r2SCAN+D3(BJ) predicts that C6H3F3 in C2/c (at p = 4.5 GPa) (remark: without LO-TO splitting) has a highest optical phonon frequency at Γ of 3301 cm⁻¹.
rVV10 gives XeF4 in I4/m (at p = 2 GPa) (remark: without LO-TO splitting) a highest optical phonon frequency at Γ of 494 cm⁻¹.
HSE06 predicts that ZnPo in Fm-3m (remark: without LO-TO splitting) has a highest optical phonon frequency at Γ of 54 cm⁻¹.
MACE-MPA-0 (machine-learned potential) predicts that BiPb2NbO6 in Amm2 (remark: without LO-TO splitting) has a highest optical phonon frequency at Γ of 755 cm⁻¹.
PET-OMat-S (machine-learned potential) predicts that SrPdTl in P-62m (remark: without LO-TO splitting) has a highest optical phonon frequency at Γ of 127 cm⁻¹.
PET-OMat-S (machine-learned potential) gives Ir2AlB in Cmcm (remark: without LO-TO splitting) a highest optical phonon frequency at Γ of 630 cm⁻¹.
PBEsol gives NiPbCl6 in R-3 (remark: without LO-TO splitting) a highest optical phonon frequency at Γ of 333 cm⁻¹.
PET-MAD-S 1.6 (machine-learned potential) gives Pb2SrCaS4 in P2/m (remark: without LO-TO splitting) a highest optical phonon frequency at Γ of 259 cm⁻¹.
PBEsol gives KTl3I4 in Cmmm (remark: without LO-TO splitting) a highest optical phonon frequency at Γ of 111 cm⁻¹.
MACE-MPA-0 (machine-learned potential) gives Li2GeSe3 in Cm (remark: without LO-TO splitting) a highest optical phonon frequency at Γ of 451 cm⁻¹.
r2SCAN+D3(BJ) predicts that C32H16O6 in P21/c (at p = 1 GPa) (remark: without LO-TO splitting) has a highest optical phonon frequency at Γ of 3234 cm⁻¹.
r2SCAN predicts that Ti2FeCu9 in P4/mmm (remark: doubtful; without LO-TO splitting) has a highest optical phonon frequency at Γ of 261 cm⁻¹.
MACE-MPA-0 (machine-learned potential) predicts that Fe7InN2 in P4/mmm (remark: without LO-TO splitting) has a highest optical phonon frequency at Γ of 537 cm⁻¹.
PBEsol predicts that KTcCl6 in R-3m (remark: without LO-TO splitting) has a highest optical phonon frequency at Γ of 366 cm⁻¹.
PBEsol predicts that Sc5AsS4 in Immm (remark: without LO-TO splitting) has a highest optical phonon frequency at Γ of 325 cm⁻¹.
PET-OMat-S (machine-learned potential) gives Co3Ni2Cu in P4mm (remark: without LO-TO splitting) a highest optical phonon frequency at Γ of 276 cm⁻¹.